Simulation summary

wurtzite GaN (P63mc), Sc on Ga's site next to interstitial N, charge +2, spin 1/2, about Cs symmetry, nucleus: Ga with 4 N at 1.92 to 1.97 Å, 4.68 Å from the atom with the most spin, mean of 2 alike by HSE06 → net spin on the atom (in its Voronoi cell) 0.001 electrons, net p spin on the atom (in its PAW sphere) 0.001 electrons
non-crystalline Ga-Zn oxide of metal composition Ga:Zn = 1:5, O atom (bonded to 4 Zn; 2.92 Å from the defect) at an O vacancy (charge +2; the missing O was bonded to 1 Ga and 2 Zn; nearest metals Zn at 2.2 Å, Zn at 2.3 Å, Ga at 2.7 Å, Ga at 3.1 Å and Zn at 3.3 Å) by r2SCAN (remark: not checked against measurements; a learned potential made the glass; includes a lasting rearrangement of the glass; without the cell's charged background, about 0.2 eV higher per unit of positive charge; with the core hole its sign may differ) → initial-state O 1s binding-energy shift (relative to its element's mean in the defect-free film) 0.04 eV, initial-state O 1s binding-energy shift (relative to the same atom without the defect) 0.15 eV
clean (101)-oriented anatase-type TiO2 surface, N atom (bonded to N, and to Ti of the surface) of intact adsorbed N2O, surface concentration Γ = 0.86 nm⁻² by r2SCAN ΔSCF on r2SCAN+rVV10 geometries (remark: not checked against measurements; less sure, as electrons probably drifted into a level that the hole pulls down) → core-level N 1s binding-energy shift (relative to N bonded to N in gaseous N2O) -1.11 eV, final-state (screening) part of the N 1s shift (relative to N bonded to N in gaseous N2O) -1.88 eV
monoclinic HfO2, Pd incorporated on the Hf sublattice, charge +1, spin 1/2, about C1 symmetry, nucleus: O with 1 Pd at 1.97 Å and 3 Hf at 2.16 to 2.30 Å, 3.97 Å from the atom with the most spin by HSE06 → principal ¹⁷O hyperfine value (smallest in size) -0.05 MHz, principal ¹⁷O hyperfine value (middle in size) 2.73 MHz, principal ¹⁷O hyperfine value (largest in size) 9.83 MHz, core-polarization part of the isotropic ¹⁷O hyperfine coupling -1.43 MHz
AlClF/Ni2Al3(10-11) (Al-terminated) by rev-vdW-DF2 (remark: this method missed its lab check) → formation energy (against Al(s), HCl(g), HF(g) and H2(g)) -3.62 eV
clean Si(001)-(2×1) surface, band of the bend of SiH bonded to three Si (2 modes per cell) at the reacting site after the step SnH4(g) → SnH3* + H* (at neighbouring atoms of two dimers in one row (bare Si and bare Ge)), A_cell = 2.4 nm² by PBEsol (remark: the product may have lower forms) → harmonic wavenumber (intensity-weighted mean) 570 cm-1
zircon-type HfSiO4, Sc incorporated on the Hf sublattice, charge 0, spin 1/2, about C1 symmetry, nucleus: O with 1 Si at 1.67 Å, 1 Hf at 2.16 Å and 1 Sc at 2.71 Å, with the most spin by DD-PBE0 on HSE06 geometries (remark: a lower, rearranged state exists) → isotropic ¹⁷O hyperfine coupling a -50.4 MHz, axial ¹⁷O hyperfine coupling b (A∥ = a + 2b) -108 MHz, quadrupole coupling eQVzz/h of ¹⁷O -12.0 MHz, net spin on the atom (in its Voronoi cell) 0.689 electrons
bcc W Σ3 (111)[1-10] symmetric tilt GB with Ag at the boundary, substitutional solute on the W site, 2.87 atoms nm⁻² by PBEsol + Landauer transport (remark: the same calculation in r2SCAN missed its lab check on pure metals' clean boundaries; the functionals differ widely on the added resistance; may not be converged) → specific resistance added to the clean boundary's 0.060 fΩ m², specific resistance 1.47 fΩ m², mean electron reflection probability 57.8 %, Landauer conductance per area 0.3929 ×10¹⁵ S/m²
initially clean diamond(100)-(2×1) with symmetric dimers after adsorption of 15.8 Cl atoms per nm², reaction 1/2 Cl2(g) → Cl(surface), A = 1.01 nm² per surface cell by r2SCAN+rVV10 (remark: this method missed its lab check on metals; a rebuilt layer, which a real surface needn't reach; r2SCAN+rVV10's magnetism here may be an artefact) → mean reaction energy (from zero up to this coverage) -1.07 eV, mean reaction energy (from 11.9 per nm² up to this coverage) 0.16 eV
splitting of an acac ligand from adsorbed Cu(acac)2, giving adsorbed Cu(acac) and co-adsorbed acac, on the Al-terminated (001) surface of θ-CuAl2 precovered with 2.7 CH3CH(CH2)CH3 per square nanometre, 1.83 nm² cell, acac: acetylacetonate by RPBE//rev-vdW-DF2 (remark: the surface itself rearranges; the layer rearranges into a higher form than its reference, and a lower one may exist; it may split as it lands; the search may have missed a lower arrangement of the layer) → activation barrier from the adsorbed reactant 0.22 eV
Si3N4/GaN(1-100) interface with a nearby nitrogen vacancy, 1.6 Å into the GaN from interface 2, site bonded to 4 Ga by HSE06 (remark: one site in one model; a metastable level; this method missed its lab check) → vertical level above valence band of GaN (charge +2 to +1) 1.71 eV, relaxation energy after the vertical transition (charge +2 to +1) 1.00 eV, mass-weighted displacement ΔQ between the charge states (+2/+1) 3.9 amu^½ Å
tetragonal P4mm PbTiO3 (001) grown on a SrO-terminated SrRuO3(001) bottom electrode and capped with a Pd(001) top electrode, in short circuit, slab of 17 cation planes, TiO2-terminated, cubic perovskite SrRuO3 and fcc Pd strained to fit the film, sharp single-domain model, P directed toward the bottom interface by RPBE on r2SCAN+rVV10 geometries (remark: the same calculation in HSE06 missed its lab check; carriers spilled into the film in r2SCAN+rVV10, so barriers and fields reflect a pinned band edge, not the interface) → electron barrier (interface that the polarization points away from) 0.82 eV, electron barrier (interface that the polarization points toward) -0.34 eV, hole barrier (interface that the polarization points away from) 0.90 eV, hole barrier (interface that the polarization points toward) 2.07 eV
polar o-phase (Pca21) Hf0.5Zr0.5O2 (001) layer between two grounded Si-terminated CoSi2 (001) contacts, 8 cation planes thick, ordered alloy, fluorite-type CoSi2 strained to fit the film, abrupt single-domain model, polarization counted from cubic fluorite, with 1/2 O removed and 1/2 F added for each outermost cation at its top interface, at the top electrode by RPBE on r2SCAN+rVV10 geometries (remark: the same calculation in r2SCAN+rVV10 missed its lab check; the electrode is strained by up to 5.1%; includes any change in the interface's bonding) → change in the electron barrier on polarization switching (pointing away from the electrode minus toward it) -0.64 eV
Cl/Si0.5Ge0.5(100)-(2×1) at a coverage of one Cl on each dimer atom, etch step (*Si)GeCl3 + H(g) → *Si• + GeHCl3(g) (H• breaking the last Ge-Si back bond, from the Ge side; once the site has reacted with 2 Cl2), at a site with one Ge that starts bonded to Cl at 2.18, Cl at 2.18, Cl at 2.20, Cl at 2.77 and Si at 2.53 Å, whose 2.53 Å bond breaks, 1.22 nm² cell by HSE06-D3(BJ)//r2SCAN+rVV10 (remark: not checked against measurements; includes the strain of a crowded layer; may include the relief of strain in an etched pit; one random arrangement of the alloy; other bonds change too) → reaction energy (from the separated reactants to the separated products) -3.41 eV
Ge, substitutional Ag atom, lowest-energy configuration for each charge state by r2SCAN (remark: the spin is unsure; one charge would lose its carrier to a band) → transition level above valence band (+1/0) -0.07 eV, pressure coefficient of the transition level's height above the valence band (+1/0) 3 meV/GPa, pressure coefficient of the transition level's depth below the conduction band (+1/0) 43 meV/GPa [experimental value: Ge (Fd-3m): defect level above the valence band = 0.035 eV (for Ag, donor, substitutional, DLTS)]
theta-Al2O3, Hf incorporated on the Al sublattice neighboring Hf incorporated on the Al sublattice, charge +1, spin 1/2, on the Al site with 6 O at a mean 1.93 Å and the Al site with 6 O at a mean 1.93 Å, about Cs symmetry, nucleus: Al with 4 O at 1.74 to 1.78 Å, 3.28 Å from the atom with the most spin, mean of 2 alike by r2SCAN on HSE06 geometries → net spin on the atom (in its Voronoi cell) 0.002 electrons
4H-SiC:Tl (P63mc, [Tl] = 1.3×10²¹ cm⁻³, 2.78% of C sites), neutral dopant in a periodic supercell, hexagonal site with 4 Si neighbors, undoped r2SCAN lattice parameters, 3m site symmetry, without SOC by LAK on r2SCAN geometries (remark: not checked against measurements; another form is close in energy, and other methods may prefer it) → theoretical mean energy of the lowest minority-spin impurity band in the gap (above the valence band edge) 1.45 eV, theoretical bottom of the lowest minority-spin impurity band in the gap (above the valence band edge) 1.32 eV, theoretical top of the lowest minority-spin impurity band in the gap (above the valence band edge) 1.50 eV, filling of the lowest minority-spin impurity band in the gap 100 %, share on Tl of the lowest minority-spin impurity band in the gap 31 %, share on Tl's neighbors of the lowest minority-spin impurity band in the gap 27 %
wurtzite ZnO (P63mc), Bi on Zn's site, charge +2, spin 1/2, about C3v symmetry, nucleus: O with 4 Zn at 1.92 to 1.98 Å, 3.15 Å from the atom with the most spin, mean of 6 alike by HSE06 → isotropic ¹⁷O hyperfine coupling a -2.57 MHz, axial ¹⁷O hyperfine coupling b (A∥ = a + 2b) -0.85 MHz, quadrupole coupling eQVzz/h of ¹⁷O -0.39 MHz, field-gradient asymmetry η 0.12, net spin on the atom (in its Voronoi cell) 0.005 electrons, net p spin on the atom (in its PAW sphere) 0.004 electrons
hexagonal BN, C incorporated on the B sublattice neighboring C incorporated on the B sublattice, at the measured lattice, charge +1, spin 1/2, about C2v symmetry, nucleus: B with 3 N at 1.42 to 1.52 Å, 2.49 Å from the atom with the most spin by DD-PBE0 on HSE06 geometries → isotropic ¹¹B hyperfine coupling a 1.99 MHz, axial ¹¹B hyperfine coupling b (A∥ = a + 2b) -0.31 MHz, quadrupole coupling eQVzz/h of ¹¹B 3.48 MHz, net spin on the atom (in its Voronoi cell) 0.002 electrons
first transition state for Y-O bond cleavage by F⁻ in the Y2O3 cluster model Y(OH)F(H2O)-OY(OH)2(H2O) in water, 3 further explicit waters, etchant at 1 mol/L, a path on which the metal first binds the new group; at this point: Y-F forms by ωB97M-V/SMD//B3LYP-D4 → Y-O Wiberg bond order (bond to the leaving group) 0.41, Y-F Wiberg bond order (forming bond) 0.11
proton dissociation step [Mn(C2H8N2)(H2O)4]^2+ <=> [Mn(C2H8N2)(OH)(H2O)3]^+ + H^+ in water, ligand, in any protonation state: ethylenediamine by ωB97M-V/SMD//B3LYP-D4 with 12 explicit outer waters (remark: this method missed its lab check; the method's mean absolute error on like measurements is 1.6 log units; a structure keeps a stray imaginary mode) → pKa at 25 °C 8.6, standard Gibbs energy of reaction at 25 °C 49.3 kJ/mol
pre-reaction complex of the gas-phase silylation MoF5 + SiH2Cl2 → Mo(SiHCl2)F4 + HF, 2S+1 = 2 by r2SCAN-D4//ωB97X-D3(BJ) (remark: not checked against measurements) → enthalpy at 298 K relative to the separated reactants -32.0 kJ/mol
monoclinic HfO2(001) between Ti3AlC(001) electrodes, C atom (bonded to 6 Ti at 2.01 to 2.16 Å; 4.1 Å from the defect's centre; 2.0 Å into the electrode from the electrode's outer plane) at F on C's site (2.1 Å into the electrode from the electrode's outer plane) in a stack by r2SCAN ΔSCF (remark: atoms' shifts narrowly missed their lab check; one small model of the interface; includes a wider rearrangement of the stack; the stack's own moments are left out) → core-level C 1s binding-energy shift (relative to the same atom without the defect) 0.08 eV
β-Si3N4(0001) with NH2 and NH coverages of 6.0 and 6.0 nm⁻², band of the Si-N stretch of NH2 bonded to Si (mixed with the bend of NH bonded to two Si; motion of the slab's own bonds; 2 modes per cell) at the reacting site after the step N-HfCl3* + NH3 → N-HfCl2(NH2)* + HCl (earlier: HfCl4 binds at N-H and loses Cl as HCl), A_cell = 1.5 nm² by r2SCAN+rVV10 (remark: not checked against measurements; the product may have lower forms) → infrared intensity (per cell, field normal to the surface) 7.4 km/mol
bare Rh(111), band of the Si-H stretch of SiH bonded to three Rh (one mode per cell) at the reacting site after the step SiH2Cl* → SiH2* + Cl* (earlier: SiH2Cl2 dissociates at its bond to Cl), 1.0 nm² cell by PBEsol (remark: the product may have lower forms) → mean length of the stretching bonds 1.506 Å
InGaZnO4 (space group R3m) doped with 1.4×10²¹ cm⁻³ Sc on 11.1% of the Ga sites, crystal with separate Ga and Zn layers, neutral dopants in a periodic supercell, undoped r2SCAN lattice parameters, without SOC by HSE06 on r2SCAN geometries (remark: not checked against measurements) → band velocity relative to the undoped band's (corrected for the array's band folding, conduction band, at the level that one electron per dopant would reach) 0.99, spectral weight kept by the unfolded band (conduction band, at the level that one electron per dopant would reach) 97 %, share of the band on Sc (conduction band, at the level that one electron per dopant would reach) 0.8 %, share of the band on the replaced atom before doping (conduction band, at the level that one electron per dopant would reach) 1.8 %
amorphous In-Ga oxide (In:Ga = 1:5), Ga atom (bonded to 5 O at 1.86 to 2.03 Å), defect-free, quenched sample 4 by r2SCAN (remark: such values missed their lab check; a learned potential made the glass) → quadrupole coupling C_Q of ⁷¹Ga -12.7 MHz, field-gradient asymmetry η 0.38
ordered Hf0.5Zr0.5O2 (Pc, #7), Sr incorporated on the Hf sublattice neighboring a H interstitial, polar orthorhombic phase, Hf and Zr in alternate (001) planes, charge 0, spin 1/2, about C1 symmetry, nucleus: Zr with 7 O at 2.02 to 2.31 Å, 2.1 Å from the atom with the most spin by DD-PBE0 on HSE06 geometries (remark: this charge is never the stable one; the isotropic part is numerically unsure by about 3 MHz; the isotropic part lacks core polarization) → isotropic ⁹¹Zr hyperfine coupling a 14.9 MHz
gaseous Sc(SH)3, name: tris(sulfanyl)scandium by binary-encounter-Bethe (BEB) theory on G0W0 levels//ωB97X-D3(BJ) (remark: not checked against measurements) → peak total electron-impact ionization cross section 16.7 Å², electron energy at the peak of the ionization cross section 61 eV
amorphous SiO2 with 4.1 OH per nm², etch step (*O)2Si(OH)2 + HF(g) + HF(g) → (*O)2SiF(OH) + HF(g) + H2O(g) (HF replacing OH, with a second HF as the proton's relay), at a site where one Si atom starts bonded to O at 1.60, O at 1.63, O at 1.64, O at 1.64 Å, 1.45 nm² cell by transition-state theory on ωB97M-V//r2SCAN+rVV10 with a CCSD(T) cluster correction (remark: r2SCAN+rVV10 missed its lab check on barriers; a higher saddle may lie on the way; one patch of a glass that a learned potential made; one site of one small amorphous model; the surface is metastable, as it has a lower form) → log10 of the rate constant of crossing the barrier in s⁻¹ (from the adsorbed state, 25 °C) -2.0, log10 of the rate constant of crossing the barrier in s⁻¹ (from the adsorbed state, 250 °C) 4.0, log10 of the rate constant of crossing the barrier in s⁻¹ (from the adsorbed state, 600 °C) 7.1
elementary step SiH3Cl* → SiH2Cl* + H* on the Cl-precovered (6.3 per nm²) Si-terminated PtSi(011) surface, axes b < a < c, lateral cell area: 1.58 nm² by harmonic transition-state theory on optB88-vdW//rev-vdW-DF2 (remark: the same calculation in rev-vdW-DF2 missed its lab check on clean surfaces' barriers) → log10 of the forward rate constant in s⁻¹ (200 °C) 3.1, log10 of the forward rate constant in s⁻¹ (300 °C) 4.5, log10 of the forward rate constant in s⁻¹ (400 °C) 5.5, log10 of the reaction probability per collision from the gas (300 °C, if the layer doesn't block it) -8.2
amorphous In-Ga-Zn oxide (In:Ga:Zn = 3:1:1), Zn atom (bonded to 4 O; 3.93 Å from the defect) at an O vacancy (charge 0; the missing O was bonded to 2 In and 2 Zn; nearest metals Zn at 1.6 Å, Zn at 1.8 Å, In at 1.8 Å, In at 2.5 Å and Zn at 3.7 Å) by HSE06 on r2SCAN geometries (remark: such values missed their lab check; a learned potential made the glass) → quadrupole coupling C_Q of ⁶⁷Zn 18.9 MHz